| Formula | System | Functional | Remark | ΔE<sub>b</sub> for electron capture, q = -2 (classical, from potential energy curves along the configuration coordinate) [eV] |
|---|---|---|---|---|
| baddeleyite-type HfO<sub>2</sub> | substitutional Re impurity at the Hf site (ReHf), net magnetization 3 μB (q = -2), 2 μB (q = -3), metastable geometry for q = -3 | r2SCAN meta-GGA | one charge is never the lowest (negative U); the spin is unsure; one charge would lose its carrier to a band; such barriers missed their lab check, and real ones can be far lower | 0.24 |